Ca2LaYIr2Zn2 in C2; SevenNet-l3i5 (machine-learned potential); polycrystalline transverse sound velocity: 1.697 km s⁻¹; θD from the mean sound velocity: 196.4 K
BaSn2Te3 in C2/c; DFT-PBEsol; polycrystalline transverse sound velocity: 1.466 km s⁻¹; θD from the mean sound velocity: 149.2 K
Lu3ScGe4 in Cm; DFT (r2SCAN); polycrystalline transverse sound velocity: 2.652 km s⁻¹; θD from the mean sound velocity: 319.5 K
scandium hafnium bismuth arsenide (Sc4Hf4BiAs3) in I4mm; PET-OMAD-S (machine-learned potential); polycrystalline transverse sound velocity: 2.074 km s⁻¹; θD from the mean sound velocity: 253.0 K
RePtFe2 intermetallic in C2/m; PET-OMat-S (machine-learned potential) (remark: not the ground state); polycrystalline transverse sound velocity: 2.647 km s⁻¹; θD from the mean sound velocity: 372.6 K
YbScBi4O8I2 in I4/mmm; MACE-MPA-0 (machine-learned potential); polycrystalline transverse sound velocity: 1.881 km s⁻¹; θD from the mean sound velocity: 236.7 K
Co2Pd5AuNi6 intermetallic in C2; PET-OMat-S (machine-learned potential); polycrystalline transverse sound velocity: 2.416 km s⁻¹; θD from the mean sound velocity: 342.7 K
TiNb3Co8Al4 intermetallic in Pm-3m; MACE-MPA-0 (machine-learned potential); polycrystalline transverse sound velocity: 3.158 km s⁻¹; θD from the mean sound velocity: 451.0 K
Zn2SnGeAs4 in I-4; DFT (LDA); polycrystalline transverse sound velocity: 2.543 km s⁻¹; θD from the mean sound velocity: 293.8 K
magnesium molybdenum tungsten selenide (Mg2MoWSe8) in P2; PET-OMAD-S (machine-learned potential); polycrystalline transverse sound velocity: 1.691 km s⁻¹; θD from the mean sound velocity: 199.4 K
Sc4Pd4SnPb in P4/m; SevenNet-0 (machine-learned potential); polycrystalline transverse sound velocity: 1.679 km s⁻¹; θD from the mean sound velocity: 209.2 K
lutetium scandium hafnium nitride (Lu5ScHf2N8) in Immm; PET-OMat-S (machine-learned potential); polycrystalline transverse sound velocity: 3.662 km s⁻¹; θD from the mean sound velocity: 516.4 K
RbTl2ClBr2 in Cm; DFT-PBEsol; polycrystalline transverse sound velocity: 1.164 km s⁻¹; θD from the mean sound velocity: 118.5 K
strontium lead telluride (SrPb5Te6) in P-31m; DFT (r2SCAN); polycrystalline transverse sound velocity: 1.680 km s⁻¹; θD from the mean sound velocity: 168.9 K
Fe2Co8Ni5Pd intermetallic in Cm; EAM (force field); polycrystalline transverse sound velocity: 2.598 km s⁻¹; θD from the mean sound velocity: 385.8 K
Ga4Al4As6BiSb in Pm; PET-MAD-S 1.6 (machine-learned potential); polycrystalline transverse sound velocity: 2.685 km s⁻¹; θD from the mean sound velocity: 304.7 K
SnPb2Ge2Si in Cm; SevenNet-l3i5 (machine-learned potential) (remark: doubtful: it relaxed to a cell whose proportions differ from the given one's by over 8%); polycrystalline transverse sound velocity: 1.299 km s⁻¹; θD from the mean sound velocity: 139.6 K
potassium rubidium bromide (K5RbBr6) in Cm; DFT-PBEsol; polycrystalline transverse sound velocity: 1.578 km s⁻¹; θD from the mean sound velocity: 158.7 K
Zn2Cd2SSeTe2 in Amm2; Stillinger-Weber (force field); polycrystalline transverse sound velocity: 2.218 km s⁻¹; θD from the mean sound velocity: 245.4 K
Rh2Ag3AuZn6 in I4mm; DFT (r2SCAN); polycrystalline transverse sound velocity: 2.062 km s⁻¹; θD from the mean sound velocity: 280.9 K
LuSc5Ru4Al2 intermetallic in I4/mmm; PET-OMAD-S (machine-learned potential); polycrystalline transverse sound velocity: 2.951 km s⁻¹; θD from the mean sound velocity: 378.7 K
zinc cadmium tin antimonide (ZnCdSn2Sb4) in I-4; GAM; polycrystalline transverse sound velocity: 1.917 km s⁻¹; θD from the mean sound velocity: 191.1 K
Fe5CoPd3Pt intermetallic in Pmm2; EAM (force field); polycrystalline transverse sound velocity: 2.161 km s⁻¹; θD from the mean sound velocity: 309.1 K
GaAl3Sb2As2 in Amm2; PET-OMat-S (machine-learned potential); polycrystalline transverse sound velocity: 2.790 km s⁻¹; θD from the mean sound velocity: 308.3 K